Computed values

- amorphous multicomponent oxide with In, Ga and Zn cations in a mole ratio of 4:1:1, O atom (bonded to 3 In and 1 Zn; 3.55 Å from the defect) at an O vacancy (charge +2; the missing O was bonded to 3 In and 1 Ga; nearest metals Ga at 2.3 Å, In at 2.6 Å, In at 2.6 Å, In at 2.6 Å and Zn at 2.7 Å): HSE06 on r2SCAN geometries (remark: such values missed their lab check; a learned potential made the glass) C_Q(¹⁷O) -2.00 MHz
- amorphous In-Ga oxide (In:Ga = 1:5), O atom (bonded to 1 In and 2 Ga; 2.96 Å from the defect) at an O vacancy (charge +2; the missing O was bonded to 1 In and 2 Ga; nearest metals Ga at 1.7 Å, Ga at 2.3 Å, In at 2.5 Å, Ga at 3.0 Å and Ga at 3.2 Å): DFT (r2SCAN) (remark: such values missed their lab check; a learned potential made the glass) C_Q(¹⁷O) 5.80 MHz, asymmetry parameter of the nuclear quadrupole interaction 0.75